Compound	Space group	Case	Method	Remark	Result
alpha-quartz SiO2	P3221	B on Si's site next to a vacancy of O, net spin 0 μB at charge +1 and 1 μB at charge 0, in a metastable form at charge 0	HISS	one vibration describes it poorly; such values missed their lab check	Huang-Rhys parameter for charge state +1, from the relaxed geometry of charge state 0 88; effective harmonic phonon energy of the q = +1 potential energy curve in the +1/0 configuration coordinate diagram 33 meV; effective harmonic phonon energy of the q = 0 potential energy curve in the +1/0 configuration coordinate diagram 17 meV; PL FWHM (0 K, hole capture, initial charge 0) 0.54 eV
monoclinic InGaZnO4	#10	missing O atom adjacent to a N substitutional on O, two O sites in an ordered cation arrangement, one with 2 Ga + 2 Zn neighbours (mean distance 2.03 Å), the other with 3 In + 1 Zn (mean distance 2.12 Å), net moment of 0 μB in charge state +3 and 1 μB in charge state +2	HISS	one charge is never the lowest (negative U); a lower electronic state was found; the pair isn't bound at some charges; one vibration describes it poorly; from an extrapolated curve; such values missed their lab check	Huang-Rhys parameter for charge state +2, from the relaxed geometry of charge state +3 160
monoclinic HfO2	P21/c	C on O's site next to interstitial H, on the O site with 3 Hf neighbours at a mean 2.08 Å, net spin 0 μB at charge +1 and 1 μB at charge 0	HISS	it has rearranged away from the named sites; a lower electronic state was found; one charge is never the lowest (negative U); one vibration describes it poorly; such values missed their lab check	Huang-Rhys parameter for charge state +1, from the relaxed geometry of charge state 0 33; effective harmonic phonon energy of the q = +1 potential energy curve in the +1/0 configuration coordinate diagram 75 meV; effective harmonic phonon energy of the q = 0 potential energy curve in the +1/0 configuration coordinate diagram 51 meV
beta-Si3N4	-	silicon–nitrogen divacancy, 3-fold Si-coordinated N site, mean distance 1.74 Å, total magnetic moment 0 μB for q = -1 and 1 μB for q = -2, metastable configuration for q = -2	HISS	a lower electronic state was found; one charge is never the lowest (negative U); one vibration describes it poorly; such values missed their lab check	Huang-Rhys parameter for charge state -1, from the relaxed geometry of charge state -2 30; effective harmonic phonon energy of the q = -1 potential energy curve in the -1/-2 configuration coordinate diagram 98 meV; Huang-Rhys parameter for charge state -2, from the relaxed geometry of charge state -1 100; effective harmonic phonon energy of the q = -2 potential energy curve in the -1/-2 configuration coordinate diagram 32 meV